Calculated properties

r2SCAN meta-GGA gives TaNbN [No. 157] a DOS within ~0.4 eV of EF of 0.374 states/eV per atom.
DFT (PBEsol) gives Hg_{Cd} in Li2CdPb [No. 225] (substitution level 1/8) (remark: doubtful) a DOS within ~0.4 eV of EF of 0.270 states/eV per atom.
DFT (PBEsol) predicts that CoSi2 [No. 139] (with -1.2% equibiaxial strain applied parallel to (001)) has a DOS within ~0.4 eV of EF of 0.356 states/eV per atom.
DFT (PBE) predicts that neutral V_{C} in CSi3 [No. 42] (periodic cell with 32 atoms) has a DOS within ~0.4 eV of EF of 0.138 states/eV per atom.
DFT (PBEsol) gives Ta4C3Si [No. 194] a DOS within ~0.4 eV of EF of 0.370 states/eV per atom.
DFT-LDA predicts that neutral Ta_{Nb} in Ti2TaNbC4 [No. 160] (periodic cell with 32 atoms) has a DOS within ~0.4 eV of EF of 0.306 states/eV per atom.
DFT (PBE) predicts that Bi_{Sn} (4-fold site) in Sn5C3 [No. 215] (substitution level 1/20) has a DOS within ~0.4 eV of EF of 0.256 states/eV per atom.
r2SCAN+D3(BJ)-ATM gives neutral V_{N} in Nb2CN [No. 44] (periodic cell with 32 atoms) a DOS within ~0.4 eV of EF of 0.465 states/eV per atom.
rVV10 gives VMo3Te8 [No. 6] a DOS within ~0.4 eV of EF of 0.444 states/eV per atom.
optB88-vdW predicts that NbW2S4Se2 [No. 8] has a DOS within ~0.4 eV of EF of 0.319 states/eV per atom.
DFT (PBEsol) predicts that N_{C} (site 3 of 3) in Ti8C5 [No. 166] (substitution level 1/10) has a DOS within ~0.4 eV of EF of 0.467 states/eV per atom.
r2SCAN+rVV10 predicts that Y4TiNi3O12 [No. 2] has a DOS within ~0.4 eV of EF of 0.094 states/eV per atom, a DOS spin polarization near EF of 79.44 % and a highest spin moment of any atom of 1.503 μB.
DFT (PBEsol) gives Sn3SiGe4 [No. 215] a DOS within ~0.4 eV of EF of 0.071 states/eV per atom, an isotropic shear modulus μ (Hill approximation) of 35.18 GPa, a Young's modulus E in the Hill approximation of 87.70 GPa, an alloy formation enthalpy from the F-43m parent compounds SiGe and SnGe of 28.69 meV atom⁻¹, a Poisson's ratio νH in the Hill approximation of 0.247 and a theoretical Vickers hardness (Hv, empirical model) of 5.312 GPa.
DFT (PBE) predicts that Cu_{Ni} (12-fold site) in Ti3Ni4 [No. 148] (substitution level 1/16) (remark: doubtful: the average over energy may be far from the value at the Fermi level itself, and can even change the other way) has a DOS within ~0.4 eV of EF of 0.925 states/eV per atom.
DFT-LDA gives GaAlCO [No. 156] a DOS within ~0.4 eV of EF of 0.072 states/eV per atom.
DFT-LDA gives neutral S_{i} in TaWSSe3 [No. 156] (periodic cell with 24 atoms) (remark: doubtful: the average over energy may be far from the value at the Fermi level itself, and can even change the other way) a DOS within ~0.4 eV of EF of 0.307 states/eV per atom.
DFT (PBE) gives P_{Mo} in MoSiC2 [No. 115] (substitution level 1/8) a DOS within ~0.4 eV of EF of 0.616 states/eV per atom.
AM05 predicts that neutral Si_{Pd} in PtPdSi [No. 119] (periodic cell with 24 atoms) has a DOS within ~0.4 eV of EF of 0.430 states/eV per atom.
DFT (PBEsol) predicts that zinc blende SnGe has a DOS within ~0.4 eV of EF of 0.069 states/eV per atom.
DFT (PBE) predicts that Zr_{Hf} in HfTiSi2 [No. 31] (with 25% zirconium) has a DOS within ~0.4 eV of EF of 0.352 states/eV per atom.
DFT (PBEsol) predicts that Mo_{W} in C11b WSi2 (substitution level 1/9) has a DOS within ~0.4 eV of EF of 0.137 states/eV per atom.
DFT (PBE) gives neutral Cr_{Mo} (site 2 of 2) in Mo3CrN4 [No. 187] (periodic cell with 32 atoms) a DOS within ~0.4 eV of EF of 0.574 states/eV per atom and a DOS spin polarization near EF of 0.38 %.
TPSS predicts that W_{Li} in hexagonal close-packed Li (substitution level 1/48) has a DOS within ~0.4 eV of EF of 0.509 states/eV per atom.
TPSS gives Sb_{Sn} (next to 4 Si) in SnGeSi [No. 156] (substitution level 1/8) a DOS within ~0.4 eV of EF of 0.207 states/eV per atom.